First-principles data

Formula  Space group  Case  Functional  Result
W2NbSi6  Fmmm  -  PBEsol+DMFT  maximum PM-phase persistent d-shell moment 0.073 Bohr magnetons; instantaneous d-shell moment (maximum over sites) 1.694 Bohr magnetons; mass enhancement factor 1.030
tetragonal Ni6SnTa  P4/mmm  -2% equibiaxial strain in (110)  DFT-PBEsol  frequency of the lowest Γ-point optical mode (negative values denote imaginary frequencies) 123.7 cm⁻¹